DFT results

When Y3CuSi3 (space group C2/m) is calculated with r²SCAN, the logarithmic volume derivative of the magnetic moment is 0.04 and the bulk modulus is 95.8 GPa.